Computed values

## uncovered (111) face of aluminum, surface Al atom (bonded to 6 Al, and to Mo of the adsorbate; 0.4 Å above the adsorbate-free surface's top heavy atom) beside reacted MoO2Cl2 (split into ClMo (on Al), 2 × O (on Al) and Cl (on Al)), coverage 0.91 per nm²
r2SCAN ΔSCF on r2SCAN+rVV10 geometries results
remark: its lab check passed, but had no case like this; other products may be lower
core-level Al 2p3/2 binding energy (from the Fermi level, calibrated to one measured line): 72.70 eV
core-level Al 2p3/2 binding-energy shift (relative to the substrate's own line): 0.05 eV
initial-state part of the Al 2p3/2 shift (relative to the substrate's own line): 0.05 eV
final-state (screening) part of the Al 2p3/2 shift (relative to the substrate's own line): 0.00 eV

## single O₂ molecule in an interstitial position in amorphous 1:2 In-Ga oxide, charge -2, as a peroxide ion, with O bonded to Ga at 1.93 Å, In at 2.24 Å, and O bonded to Ga at 2.02 Å, Ga at 2.03 Å
DFT (r2SCAN) results
remark: a learned potential made the glass
O-O bond length: 1.469 Å
highest harmonic wavenumber of the defect's atoms, with the host held: 909 cm-1
mean Bader charge of that O: -0.72 e

## 8-formula-unit anatase TiO₂ supercell with 6 Zr substituted for Ti, one quasi-random cell, stress-free
HSE06 on r2SCAN+rVV10 geometries results
remark: the same calculation in r2SCAN+rVV10 missed its lab check; these methods wrongly put other TiO2 phases below rutile
energy relative to the rutile phase: -91.0 meV per formula unit

## the reaction MoO2Cl2(g) + 3 SiH4(g) → Mo(s) + SiCl2(g) + 2 SiO(g) + 6 H2(g)
r2SCAN+rVV10//rev-vdW-DF2 results
remark: this method missed its lab check, putting depositions too far uphill
electronic reaction energy: 3.91 eV
reaction free energy with each gas at 1 bar (200 °C): 0.64 eV
reaction free energy with each gas at 1 bar (300 °C): 0.02 eV
reaction free energy with each gas at 1 bar (400 °C): -0.61 eV

## substrate-free MoS₂ monolayer with sulfur vacancies on 1/16 of its top-face S sites and adsorbed H₂O₂, coverage 0.72 per nm², reacted: split into O (on Mo) and OH2 (unbound), 1 O-O and 1 O-H bonds opened and 1 O-H bond formed
rev-vdW-DF2//r2SCAN+rVV10 results
remark: not checked against measurements; other products may be lower
reactive adsorption energy from the gas (negative if exothermic): -5.49 eV

## SiCl₃OCH(CH₃)₂* → SiCl₂OCH(CH₃)₂* + Cl* on C49 TiSi₂(021) (Si-terminated, a < c < b setting)
RPBE//rev-vdW-DF2 results
remark: the saddle is mainly another motion than the bond's breaking; the reactant is unbound in this method, so this means little
activation barrier from the adsorbed reactant: 1.12 eV

## amorphous InGaZnO₄ generated with a cooling rate of 270 K/ps, Ga atom (bonded to 5 O; 2.28 Å from the defect) at interstitial H (charge -1; as a hydroxyl; nearest metals Zn at 2.1 Å, Ga at 2.3 Å, Ga at 2.5 Å, In at 2.9 Å and In at 3.2 Å)
LAK on r2SCAN geometries results
remark: such values missed their lab check; a learned potential made the glass; metals trap two of the electrons, and in HSE06 such forms are almost never as stable as charge +1; includes a lasting rearrangement of the glass
quadrupole coupling C_Q of ⁷¹Ga: 19.2 MHz

## scandium-doped AlN, hexagonal BN-like polymorph with planarity enforced, 25% cation-site doping, clamped to the wurtzite phase's (0001) plane at -2% biaxial strain, one quasi-random Al36Sc12N48 cell
DFT (LDA) results
remark: not checked against measurements
energy relative to the wurtzite film: 394.9 meV per formula unit

## aluminium arsenide, Sr substitutional on Al
hybrid DFT (HSE06) results
distance from the Sr atom to its nearest neighbour, As (charge +1): 2.92 Å
displacement of the Sr atom from the lattice site (charge +1): 1.13 Å
distance from the Sr atom to its nearest neighbour, As (charge 0): 2.82 Å
displacement of the Sr atom from the lattice site (charge 0): 0.89 Å
distance from the Sr atom to its nearest neighbour, As (charge -1): 2.78 Å
displacement of the Sr atom from the lattice site (charge -1): 0.42 Å

## Si dangling bond (three C back bonds) near the interface of SiO₂ with the polar faces of 4H-SiC, 0.8 Å into the 4H-SiC from interface 1, the Si face, (0001), of 4H-SiC against SiO2, total charge 0, reaction: Si• + HCl → Si-Cl + H
DFT (r2SCAN) results
remark: one path at one site in one model; the released atom ends up bonded, not free; the reactants have a lower arrangement; only H's modes are counted, with one too many at the saddle; not checked against measurements
zero-point correction to the forward barrier (with hydrogen): -0.150 eV
zero-point correction to the forward barrier (with deuterium): -0.106 eV
zero-point correction to the reverse barrier (with hydrogen): -0.169 eV
zero-point correction to the reverse barrier (with deuterium): -0.120 eV
zero-point correction to the reaction energy (with hydrogen): 0.020 eV
zero-point correction to the reaction energy (with deuterium): 0.014 eV

## a-InGaZnO (In:Ga:Zn = 1:1:2), O atom (bonded to 3 In and 1 Zn; 3.22 Å from the defect) at interstitial H (charge -1; as a hydroxyl; nearest metals Zn at 2.4 Å, Zn at 2.5 Å, In at 2.7 Å, Zn at 2.8 Å and Zn at 3.3 Å)
LAK on r2SCAN geometries results
remark: such values missed their lab check; a learned potential made the glass; metals trap two of the electrons, and in HSE06 such forms are almost never as stable as charge +1; includes a lasting rearrangement of the glass
quadrupole coupling C_Q of ¹⁷O: 1.43 MHz

## RuAl(110)/Pca2_1-Hf₀.₅Zr₀.₅O₂(001)/RuAl(110) heterostructure under short-circuit boundary conditions, 8 cation planes thick, ordered alloy, CsCl-type RuAl strained to fit the film, abrupt single-domain model, polarization counted from cubic fluorite, polarized from bottom to top, with one O moved from the film's outermost layer into the electrode at the top interface, one per 79 Å², neutral cell, planes counted from the interface that the polarization points away from
r2SCAN+rVV10 results
remark: not checked against measurements
density of states at the Fermi level in cation plane 1: 0.072 per eV per cation
density of states at the Fermi level in cation plane 2: 0.0035 per eV per cation
density of states at the Fermi level in cation plane 3: 0.00028 per eV per cation
density of states at the Fermi level in cation plane 4: 2.2e-05 per eV per cation
density of states at the Fermi level in cation plane 5: 3.3e-05 per eV per cation
density of states at the Fermi level in cation plane 6: 0.00046 per eV per cation